Computed values

compound & symmetry & case & method & remark & log10 of the vacancies per host atom needed to trap half of the Ar (100 °C) & log10 of the vacancies per host atom needed to trap half of the Ar (400 °C) & log10 of the vacancies per host atom needed to trap half of the Ar (800 °C) \\
\hline
Pd & #225 & Ar bound to a monovacancy & r²SCAN & not checked against measurements; run without spin, though r2SCAN would give the crystal moments; the small cell strains the interstitial, raising its energy & -65.7 & -35.8 & -21.9 \\
W & #229 & Ar bound to a monovacancy & r²SCAN & not checked against measurements; the small cell strains the interstitial, raising its energy & -121.5 & -67.6 & -42.6 \\
TaN & #187 & Ar bound to the Ta vacancy & PBEsol on rescaled r2SCAN geometries & not checked against measurements; the small cell strains the interstitial, raising its energy; a lower, broken-up form of the interstitial isn't counted & -136.5 & -75.6 & -47.4 \\